Simulation summary

Compound; Symmetry; Method; Result
Fr1 H5 K4; C2/m, monoclinic; r²SCAN+rVV10; "electron effective mass me* along the b direction 0.43 m0; electron mass 15° off the [101] direction 0.64 m0; electron mass 4° off the [10−1] direction 0.89 m0"
Al1 Mg1 Rb1 Sb2; C2/m, monoclinic; r²SCAN+rVV10; "electron effective mass me* along the b direction 0.10 m0; electron mass 2° off the [10−1] direction 1.5 m0; electron mass 18° off the [101] direction 3.6 m0"
K3 S1 Se2; P-62m, hexagonal; r²SCAN+rVV10; "in-plane electron effective mass m*ab 2.8 m0; me* along c 0.14 m0"
Cd2 F8 K1 Mo1; P2/m, monoclinic; r²SCAN+U; "electron effective mass me* along the b direction 0.55 m0; electron mass 21° off the [10−1] direction 0.59 m0; electron mass 18° off the [101] direction 0.66 m0"
Na1 O9 Pu2 Rb3; P-3m1, trigonal; r²SCAN; in-plane electron effective mass m*ab 2.8 m0
Al2 F9 V1; P-3m1, trigonal; r²SCAN+U; in-plane electron effective mass m*ab 17 m0
CH3OSCl; P21/c, monoclinic; r²SCAN+rVV10; "effective electron mass at 3° to the a direction 0.30 m0; electron effective mass me* along the b direction 3.1 m0; me* at 3° from the ab-plane normal 3.6 m0"
As2 Cs1 Na1 Pd1; Cmcm, orthorhombic; r²SCAN+rVV10; "conduction-band effective mass along a 0.60 m0; me* along c 0.95 m0; electron effective mass me* along the b direction 1.9 m0"
C16H16N6; P21/c; r²SCAN+rVV10; "electron effective mass me* along the b direction 1.1 m0; me* along c 6.8 m0"
La1 P3 Zn3; P63/m, hexagonal; r²SCAN; "in-plane electron effective mass m*ab 0.49 m0; me* along c 0.41 m0"
Br8 Cs1 Rb1 V2; R-3, rhombohedral; r²SCAN+U+rVV10; "in-plane electron effective mass m*ab 16 m0; me* along c 19 m0"
Am1 O8 P2 Rb3; P-3m1, trigonal; r²SCAN; in-plane electron effective mass m*ab 32 m0
Mn1 O7 P2 Rb1; P21/c, monoclinic; r²SCAN+U; "electron effective mass me* along the b direction 0.78 m0; conduction-band effective mass along a 1.7 m0"
RaPtCm2O5; P4/mbm, tetragonal; r²SCAN; "in-plane electron effective mass m*ab 5.2 m0; me* along c 13 m0"
Mg1 O12 P3 Ti1 W1; Cc, monoclinic; r²SCAN+U; "conduction-band effective mass 2° off the bc-plane normal 3.4 m0; electron effective mass me* along the b direction 30 m0"
C3H3O2Br; Cmc21, orthorhombic; r²SCAN+rVV10; "me* along c 4.5 m0; conduction-band effective mass along a 5.0 m0; electron effective mass me* along the b direction 10 m0"
Na1 Pu2 Rb3 Se6; C2/m, monoclinic; r²SCAN+rVV10; "electron effective mass me* along the b direction 9.2 m0; conduction-band effective mass along a 26 m0"
Mn1 S4 Sn1; P2/m, monoclinic; r²SCAN+rVV10; "effective electron mass at 13° to the a direction 0.42 m0; electron effective mass me* along the b direction 0.79 m0; me* at 13° from the ab-plane normal 1.7 m0"
Bi1 Cs1 Nb2 O7; Pmc21, orthorhombic; r²SCAN; "me* along c 0.53 m0; electron effective mass me* along the b direction 0.69 m0"
Dy1 S8 Sm3 Tl4; R-3m, rhombohedral; r²SCAN+rVV10; "in-plane electron effective mass m*ab 0.80 m0; me* along c 7.0 m0"
S8 Sb3 Ti1 Tl3; R-3m, rhombohedral; r²SCAN+rVV10; "in-plane electron effective mass m*ab 0.22 m0; me* along c 0.19 m0"
O18 Ta3 Y7; P-1, triclinic; r²SCAN; "electron effective mass at 10° from the normal to the ac plane 0.98 m0; effective electron mass at 10° to the a direction 1.7 m0"
C36H34N2; P-1, triclinic; r²SCAN+rVV10; "electron mass 14° off the [011] direction 11 m0; electron mass 7° off the [11−1] direction 13 m0"
Cd1 Cl6 Sr2; P21/c, monoclinic; r²SCAN+rVV10; "conduction-band effective mass 11° off the bc-plane normal 0.64 m0; electron effective mass perpendicular to that direction 0.57 m0"